Relaxed structures from a DFT study of the ligand transfer F* + SiCl2(CH3)2 → Cl* + SiFCl(CH3)2, which hands Cl to a top Y atom (originally bonded to 3 O and 3 F) on fluorinated bixbyite Y2O3(111), with 3.1 F per nm²

They can include metastable forms and reference structures, such as a clean host or a free molecule. Learned potentials proposed many of the starting structures, and made any amorphous part.

A slab (C2Cl2F12H6O66SiY48), relaxed in r2SCAN+rVV10 with the first 43 atoms held:
137
Lattice="14.9658 0 0 -7.4829 12.9608 0 0 0 27.5" pbc="T T F"
F 4.047 0.017 6.001
F 12.923 3.493 6
F 5.474 9.456 6.006
F 0.049 6.609 6.212
F -1.782 9.61 6.212
F 1.732 9.696 6.212
O 3.622 6.319 6.573
O -3.82 6.661 6.574
O 0.197 12.935 6.573
O 10.936 0.109 6.799
O 9.258 3.16 6.781
O 2.113 3.43 6.799
O 5.593 3.358 6.781
O 7.597 6.435 6.781
O 9.4 9.412 6.8
Y -1.973 5.538 7.064
Y 3.67 8.479 7.064
Y -1.698 11.896 7.064
Y 3.773 2.04 7.223
Y 7.346 2.067 7.154
Y 11.31 2.242 7.223
Y 9.499 5.325 7.154
Y 5.602 5.561 7.154
Y 7.366 8.671 7.223
Y 0 8.637 7.348
Y 1.765 5.469 7.401
Y -3.626 8.694 7.401
Y 1.86 11.75 7.401
Y 0.272 2.369 7.498
Y -5.563 11.536 7.499
Y 5.291 12.004 7.497
O 1.866 0.789 7.745
O 13.347 1.215 7.743
O 7.237 10.947 7.746
O 5.519 0.789 8.097
O 11.52 4.381 8.097
O -0.263 4.499 8.07
O 5.409 7.783 8.095
O 3.713 10.479 8.072
O -3.451 10.934 8.072
O -1.658 7.551 8.281
O 1.77 7.746 8.28
O -0.112 10.617 8.281
O 7.583 2.325 9.295
O 5.716 5.238 9.299
O 9.17 5.421 9.303
O 11.043 1.948 9.455
O 3.654 2.419 9.457
O 7.76 8.586 9.468
O 2.04 5.144 9.613
O -4.045 8.619 9.62
O 2.004 12.143 9.616
O 0.251 2.144 9.72
O -5.753 11.667 9.721
O 5.489 12.1 9.718
Y 2.12 0.931 10.097
Y 13.098 1.363 10.092
Y 7.224 10.663 10.087
Y 5.639 1.332 10.188
Y 10.994 4.206 10.182
Y 5.83 7.412 10.186
Y 0.01 4.325 10.307
Y 7.492 4.323 10.35
Y -3.736 10.794 10.303
Y 3.719 10.794 10.306
Y 9.147 1.225 10.444
Y 3.982 4.418 10.439
Y 1.875 7.265 10.508
Y 9.335 7.313 10.48
Y -2.122 7.703 10.506
Y 0.243 10.939 10.513
O -0.248 6.494 10.872
O 1.971 9.483 10.88
O -1.739 9.925 10.882
O 4.03 0.009 10.996
O 12.948 3.482 10.993
O 5.469 9.465 10.992
O 7.216 0.063 11.162
O 11.299 6.203 11.164
O 3.941 6.677 11.16
O 5.802 3.223 11.368
O 9.282 3.401 11.368
O 7.397 6.346 11.389
O 13.188 0.88 12.322
O 1.649 1.095 12.326
O 7.587 10.996 12.32
O 9.567 0.86 12.525
O 0.29 4.165 12.548
O 3.457 4.235 12.519
O -4.037 10.641 12.528
O 3.721 11.109 12.547
O 9.493 7.872 12.6
O 1.641 7.376 12.845
O -1.894 7.826 12.813
O 0.24 10.665 12.829
Y -0.284 6.287 13.113
Y 2.157 9.562 13.131
Y -1.922 10.05 13.126
Y -1.745 3.149 13.196
Y 5.588 9.858 13.194
Y -3.862 12.891 13.203
Y -0.009 0.015 13.252
Y 3.678 6.371 13.387
Y -3.765 6.529 13.384
Y 0.125 12.923 13.4
Y 1.986 3.085 13.549
Y 9.368 3.054 13.516
Y 5.469 3.305 13.517
Y 7.634 6.579 13.538
Y 9.111 9.771 13.52
Y 11.295 0.155 13.554
O -2.106 5.178 13.796
O 4.024 8.518 13.827
O -1.918 12.18 13.797
O 7.37 2.191 13.886
O 9.379 5.261 13.877
O 5.722 5.474 13.889
O 7.255 8.687 14.036
O 3.821 1.954 14.055
O 11.366 2.312 14.058
F -0.047 2.029 14.403
F 5.742 11.899 14.397
F -5.718 12.006 14.391
F 2.188 5.079 14.694
F 1.998 12.227 14.662
Cl -3.81 8.815 15.21
F 1.234 9.255 15.386
Cl -0.426 6.977 16.088
H 2.644 6.423 16.364
H 3.499 7.976 16.528
Si 1.088 8.271 16.672
C 2.67 7.372 16.906
H -0.463 9.811 17.764
H 2.841 7.156 17.962
C 0.465 9.313 18.049
H 1.203 10.078 18.304
H 0.272 8.712 18.938

A slab (C2Cl2F12H6O66SiY48), relaxed in r2SCAN+rVV10 with the first 43 atoms held:
137
Lattice="14.9658 0 0 -7.4829 12.9608 0 0 0 27.5" pbc="T T F"
F 4.047 0.017 6.001
F 12.923 3.493 6
F 5.474 9.456 6.006
F 0.049 6.609 6.212
F -1.782 9.61 6.212
F 1.732 9.696 6.212
O 3.622 6.319 6.573
O -3.82 6.661 6.574
O 0.197 12.935 6.573
O 10.936 0.109 6.799
O 9.258 3.16 6.781
O 2.113 3.43 6.799
O 5.593 3.358 6.781
O 7.597 6.435 6.781
O 9.4 9.412 6.8
Y -1.973 5.538 7.064
Y 3.67 8.479 7.064
Y -1.698 11.896 7.064
Y 3.773 2.04 7.223
Y 7.346 2.067 7.154
Y 11.31 2.242 7.223
Y 9.499 5.325 7.154
Y 5.602 5.561 7.154
Y 7.366 8.671 7.223
Y 0 8.637 7.348
Y 1.765 5.469 7.401
Y -3.626 8.694 7.401
Y 1.86 11.75 7.401
Y 0.272 2.369 7.498
Y -5.563 11.536 7.499
Y 5.291 12.004 7.497
O 1.866 0.789 7.745
O 13.347 1.215 7.743
O 7.237 10.947 7.746
O 5.519 0.789 8.097
O 11.52 4.381 8.097
O -0.263 4.499 8.07
O 5.409 7.783 8.095
O 3.713 10.479 8.072
O -3.451 10.934 8.072
O -1.658 7.551 8.281
O 1.77 7.746 8.28
O -0.112 10.617 8.281
O 7.58 2.325 9.296
O 5.709 5.238 9.3
O 9.163 5.415 9.3
O 11.042 1.944 9.456
O 3.652 2.42 9.459
O 7.757 8.586 9.467
O 2.039 5.144 9.613
O -4.049 8.621 9.62
O 2.003 12.145 9.615
O 0.25 2.145 9.721
O -5.749 11.665 9.724
O 5.492 12.103 9.719
Y 2.119 0.929 10.1
Y 13.098 1.366 10.095
Y 7.227 10.662 10.089
Y 5.635 1.334 10.188
Y 10.987 4.201 10.18
Y 5.828 7.413 10.187
Y 0.008 4.325 10.307
Y -3.727 10.79 10.314
Y 3.724 10.801 10.303
Y 9.144 1.226 10.446
Y 7.487 4.322 10.35
Y 3.979 4.418 10.445
Y 1.877 7.263 10.502
Y 9.33 7.309 10.476
Y -2.134 7.701 10.501
Y 0.238 10.945 10.511
O -0.247 6.497 10.871
O 1.977 9.486 10.879
O -1.73 9.923 10.893
O 4.029 0.008 11.001
O 12.944 3.486 10.999
O 5.467 9.467 10.993
O 7.213 0.067 11.161
O 11.288 6.19 11.154
O 3.938 6.678 11.163
O 5.795 3.224 11.37
O 9.276 3.396 11.367
O 7.393 6.344 11.385
O 13.189 0.886 12.327
O 1.646 1.1 12.328
O 7.587 10.999 12.32
O 9.566 0.857 12.53
O 0.286 4.177 12.545
O 3.451 4.242 12.529
O -4.023 10.629 12.542
O 3.72 11.114 12.543
O 9.488 7.867 12.591
O 1.64 7.39 12.837
O -1.932 7.806 12.769
O 0.259 10.681 12.824
Y -0.289 6.312 13.096
Y 2.158 9.568 13.101
Y -1.744 3.164 13.203
Y 5.59 9.859 13.196
Y -1.894 10.023 13.159
Y -3.854 12.882 13.21
Y -0.006 0.016 13.256
Y 3.67 6.375 13.393
Y 11.197 6.522 13.375
Y 0.121 12.926 13.4
Y 9.362 3.052 13.516
Y 5.464 3.307 13.521
Y 7.63 6.577 13.536
Y 9.118 9.764 13.518
Y 11.301 0.162 13.552
Y 1.978 3.089 13.552
O -2.082 5.198 13.834
O 4.012 8.525 13.826
O -1.911 12.166 13.799
O 7.363 2.192 13.88
O 9.373 5.254 13.868
O 5.715 5.478 13.885
O 7.254 8.685 14.025
O 3.815 1.955 14.052
O 11.367 2.32 14.053
F -0.05 2.039 14.404
F 5.739 11.9 14.394
F -5.716 12.003 14.389
F 2.127 5.12 14.682
F 1.999 12.212 14.667
F -0.284 8.683 14.935
Cl -3.832 8.756 15.207
H 2.647 8.832 15.842
H 1.838 10.411 16.099
H 0.899 6.216 16.285
Si 0.265 8.575 16.48
C 1.919 9.378 16.458
H -0.829 6.403 16.682
C 0.176 6.786 16.881
H 2.334 9.424 17.467
Cl -1.035 9.682 17.588
H 0.398 6.606 17.934

A slab (ClF11O66Y48), relaxed in r2SCAN+rVV10 with the first 43 atoms held:
126
Lattice="14.9658 0 0 -7.4829 12.9608 0 0 0 27.5" pbc="T T F"
F 4.047 0.017 6.001
F 12.923 3.493 6
F 5.474 9.456 6.006
F 0.049 6.609 6.212
F -1.782 9.61 6.212
F 1.732 9.696 6.212
O 3.622 6.319 6.573
O -3.82 6.661 6.574
O 0.197 12.935 6.573
O 10.936 0.109 6.799
O 9.258 3.16 6.781
O 2.113 3.43 6.799
O 5.593 3.358 6.781
O 7.597 6.435 6.781
O 9.4 9.412 6.8
Y -1.973 5.538 7.064
Y 3.67 8.479 7.064
Y -1.698 11.896 7.064
Y 3.773 2.04 7.223
Y 7.346 2.067 7.154
Y 11.31 2.242 7.223
Y 9.499 5.325 7.154
Y 5.602 5.561 7.154
Y 7.366 8.671 7.223
Y 0 8.637 7.348
Y 1.765 5.469 7.401
Y -3.626 8.694 7.401
Y 1.86 11.75 7.401
Y 0.272 2.369 7.498
Y -5.563 11.536 7.499
Y 5.291 12.004 7.497
O 1.866 0.789 7.745
O 13.347 1.215 7.743
O 7.237 10.947 7.746
O 5.519 0.789 8.097
O 11.52 4.381 8.097
O -0.263 4.499 8.07
O 5.409 7.783 8.095
O 3.713 10.479 8.072
O -3.451 10.934 8.072
O -1.658 7.551 8.281
O 1.77 7.746 8.28
O -0.112 10.617 8.281
O 7.58 2.323 9.299
O 5.705 5.238 9.304
O 9.167 5.418 9.305
O 11.036 1.944 9.456
O 3.652 2.425 9.461
O 7.764 8.582 9.469
O 2.04 5.15 9.615
O -4.041 8.614 9.622
O 1.998 12.147 9.614
O 0.249 2.141 9.715
O -5.751 11.667 9.719
O 5.495 12.102 9.713
Y 2.118 0.931 10.096
Y 13.095 1.363 10.09
Y 7.228 10.66 10.086
Y 5.633 1.336 10.189
Y 10.987 4.202 10.182
Y 5.83 7.412 10.19
Y 0.004 4.321 10.295
Y -3.737 10.79 10.303
Y 3.728 10.801 10.295
Y 7.487 4.323 10.352
Y 9.143 1.224 10.452
Y 3.975 4.425 10.458
Y 1.874 7.278 10.508
Y 9.339 7.31 10.487
Y -2.113 7.695 10.517
Y 0.234 10.939 10.509
O -0.236 6.486 10.881
O 1.976 9.505 10.879
O -1.742 9.918 10.883
O 4.027 0.01 10.995
O 12.938 3.478 10.988
O 5.472 9.465 10.985
O 7.21 0.058 11.167
O 11.308 6.196 11.17
O 3.933 6.686 11.173
O 5.793 3.227 11.376
O 9.276 3.395 11.37
O 7.398 6.344 11.392
O 13.183 0.877 12.32
O 1.644 1.101 12.324
O 7.59 10.996 12.317
O 9.556 0.852 12.541
O 0.277 4.132 12.511
O 3.448 4.257 12.55
O -4.044 10.641 12.523
O 3.747 11.126 12.516
O 9.506 7.866 12.605
O 1.628 7.442 12.835
O -1.862 7.811 12.829
O 0.222 10.647 12.843
Y -0.233 6.251 13.114
Y 2.173 9.617 13.111
Y -1.937 10.04 13.13
Y -1.752 3.145 13.192
Y 5.597 9.859 13.19
Y -3.867 12.897 13.204
Y 14.956 0.013 13.251
Y 3.648 6.404 13.401
Y -3.743 6.52 13.392
Y 0.113 12.915 13.4
Y 11.301 0.15 13.55
Y 1.963 3.091 13.547
Y 9.36 3.051 13.52
Y 5.459 3.314 13.526
Y 7.634 6.573 13.543
Y 9.116 9.765 13.522
O -2.071 5.179 13.812
O 4.01 8.545 13.811
O -1.927 12.178 13.786
O 7.36 2.185 13.886
O 9.387 5.255 13.872
O 5.705 5.488 13.89
O 7.258 8.681 14.021
O 3.805 1.965 14.054
O 11.361 2.307 14.051
F -0.056 2.031 14.397
F 5.743 11.898 14.39
F -5.719 12.007 14.386
F 1.935 5.191 14.566
F 2.013 12.071 14.583
Cl -3.793 8.809 15.198
